formula; space group; case; functional; remark; result
Y₂Ni₃Cu; P6₃/mmc; (101̄0) slab, 13.2 Å thick layer; r²SCAN+rVV10; -; average DOS within approximately ±0.2 eV of the Fermi level 0.655 states/eV per atom
Co₂BiO₆; P3̄1m; -; r²SCAN+rVV10; -; "average DOS within approximately ±0.2 eV of the Fermi level 0.527 states/eV per atom; spin polarization near the Fermi level -72.43 %; largest local magnetic moment (spin contribution) 0.447 μB"
Ta₅Ru; P4/mmm; (110) slab, 4.5 Å thick layer; HSE06; -; average DOS within approximately ±0.2 eV of the Fermi level 0.793 states/eV per atom
TaPt; P4/mmm; (110) slab, 5.9 Å thick layer; BEEF-vdW; -; average DOS within approximately ±0.2 eV of the Fermi level 0.795 states/eV per atom
Fe₃CoNi; -; (11-20) film, approximately 7 Å thick, with Mn on the outermost Fe sites; PBEsol; -; "average DOS within approximately ±0.2 eV of the Fermi level 0.994 states/eV per atom; spin polarization near the Fermi level -50.52 %; largest local magnetic moment (spin contribution) 3.728 μB"
Nb8Pd; Fmmm; (001) surface, 20.6 Å film; r2SCAN; -; average DOS within approximately ±0.2 eV of the Fermi level 1.014 states/eV per atom
Cr2CoC; Pnma; (010) surface, 9.7 Å film; PBEsol; -; "average DOS within approximately ±0.2 eV of the Fermi level 1.040 states/eV per atom; spin polarization near the Fermi level 18.69 %; largest local magnetic moment (spin contribution) 1.577 μB"
ScHfN₂; P4/mmm; (110) slab, 6.7 Å thick layer; r²SCAN+D3(BJ)+SOC; -; average DOS within approximately ±0.2 eV of the Fermi level 0.208 states/eV per atom
BaCoAuP; P4/nmm; (100) slab, 5.7 Å thick layer; BEEF-vdW; doubtful: the average over energy may be far from the value at the Fermi level itself, and can even change the other way; average DOS within approximately ±0.2 eV of the Fermi level 0.592 states/eV per atom
SrPdAgSi₂; I4̄m2; (100) slab, 8.7 Å thick layer; r²SCAN+rVV10; -; average DOS within approximately ±0.2 eV of the Fermi level 0.520 states/eV per atom
TaMo₃C₂N₂; P6̄m2; (112̄0) slab, 4.3 Å thick layer; r²SCAN+SOC; -; average DOS within approximately ±0.2 eV of the Fermi level 0.608 states/eV per atom
CaPd2NiGa4; R-3m; (10-10) surface, 6.0 Å film; HISS; -; average DOS within approximately ±0.2 eV of the Fermi level 0.337 states/eV per atom